Crystal  Symmetry  System  Functional  Result  experiment
trigonal WNbCN  P3m1  substitutional Ta on the Nb site, doped with 11.1% tantalum  PBE  unit-cell edge length a 2.963 Å; cell length c 5.574 Å; average distance from the dopant site to its 6 nearest neighbors 2.235 Å; lattice volume change on a per-atom basis 0.015 %  -
orthorhombic Mn2LiNaO4  Pmm2  substitutional Ni on the Mn site (site 2 of 2), doped with 12.5% nickel  PBEsol  unit-cell edge length a 2.816 Å; b 4.691 Å; cell length c 6.018 Å; average distance from the dopant site to its 4 nearest neighbors 1.868 Å; lattice volume change on a per-atom basis -1.859 %  -
rhombohedral Ta4ZrC5  R-3m  substitutional Hf on the Zr site, site fraction 1/4  r2SCAN  unit-cell edge length a 3.187 Å; cell length c 39.05 Å; average distance from the dopant site to its 6 nearest neighbors 2.298 Å; lattice volume change on a per-atom basis -0.237 %  -
rock-salt SrS  Fm-3m  N substituting for S, 1 in 16  PBE  unit-cell edge length a 6.020 Å; average distance from the dopant site to its 6 nearest neighbors 2.882 Å; lattice volume change on a per-atom basis -1.798 %  -
TaSSe  P3m1  -  PBE+D3(BJ)  unit-cell edge length a 3.362 Å; cell length c 24.66 Å  -
triclinic Si4Ge3Sn  P1  -  r2SCAN  unit-cell edge length a 3.991 Å; b 6.935 Å; cell length c 6.944 Å  -
trigonal Te  -  substitutional I, doped with 3.7% iodine  r2SCAN+D3(BJ)  unit-cell edge length a 4.467 Å; cell length c 6.049 Å; average distance from the dopant site to its 2 nearest neighbors 3.073 Å; lattice volume change on a per-atom basis 1.856 %  -
C40 TaSi2  -  -  PBE  unit-cell edge length a 4.811 Å; cell length c 6.602 Å; ρ_calc 8.924 g/cm³; mean nearest-neighbour distance 2.586 Å; shortest interatomic distance d_min 2.569 Å  a = 4.773, c = 6.552 Å (CrSi2 type), density 9.08 g/cm³